Computed values

With Stillinger-Weber (force field), we obtain for ordered CdS$_{0.5}$Te$_{0.5}$ in No. 156 a volume per atom of 29.1 Å³/atom.